Calculated properties

crystal & space group & method & result \\
\hline
rhombohedral Y2Ir3Cu & R-3m & DFT (r2SCAN) & interband ε_2 at 0.5 eV 91; interband ε_2 at 0.75 eV 63; interband ε_2 at 1 eV 45; interband ε_2 at 1.25 eV 33; interband ε_2 at 1.5 eV 29; interband ε_2 at 2 eV 19 \\
Sr4AuN & I41/a & DFT (r2SCAN) & interband ε_2 at 3 eV 5.0; interband ε_2 at 5 eV 3.1 \\